PBEsol on HSE06 geometries predicts that Mg on B's site next to O on N's site in h-BN in P63/mmc (at the measured lattice, charge -1, spin 1/2, about Cs symmetry, nucleus: N with 3 B at 1.43 to 1.48 Å, 1.48 Å from the atom with the most spin, mean of 2 alike) has a ¹⁴N isotropic hyperfine coupling constant of 9.14 MHz, a ¹⁴N anisotropic hyperfine constant b (A∥ = a + 2b) of 1.70 MHz, a ¹⁴N NQCC of -0.48 MHz and a spin-up minus spin-down electron count in the atom's Voronoi cell of 0.043 electrons.

DD-PBE0 on HSE06 geometries predicts that Zr_Al-Ca_Al in AlN (aluminium nitride) (charge +1, spin 1/2, about C1 symmetry, nucleus: N with 3 Al at 1.90 to 1.94 Å and 1 Ca at 2.19 Å, with the most spin) has a ¹⁴N isotropic hyperfine coupling constant of 24.0 MHz, a ¹⁴N anisotropic hyperfine constant b (A∥ = a + 2b) of 35.6 MHz, a ¹⁴N NQCC of 4.97 MHz and a spin-up minus spin-down electron count in the atom's Voronoi cell of 0.744 electrons.

PBEsol on HSE06 geometries predicts that P_N-Be_Ga in GaN (gallium(III) nitride) (charge 0, spin 1/2, about Cs symmetry, nucleus: N with 1 Be at 1.73 Å and 3 Ga at 1.96 to 1.97 Å, 2.99 Å from the atom with the most spin, mean of 2 alike) has a ¹⁴N isotropic hyperfine coupling constant of 7.87 MHz, a ¹⁴N anisotropic hyperfine constant b (A∥ = a + 2b) of 3.74 MHz, a ¹⁴N NQCC of -0.97 MHz and a spin-up minus spin-down electron count in the atom's Voronoi cell of 0.074 electrons.

PBEsol on HSE06 geometries predicts that B on Si's site next to Mg on Si's site in β-Si3N4 in P63/m (charge -2, spin 1/2, about Cs symmetry, nucleus: N with 3 Si at 1.72 to 1.76 Å, 2.87 Å from the atom with the most spin, mean of 2 alike) has a ¹⁴N isotropic hyperfine coupling constant of 2.61 MHz, a ¹⁴N anisotropic hyperfine constant b (A∥ = a + 2b) of 3.61 MHz, a ¹⁴N NQCC of -1.58 MHz and a spin-up minus spin-down electron count in the atom's Voronoi cell of 0.066 electrons.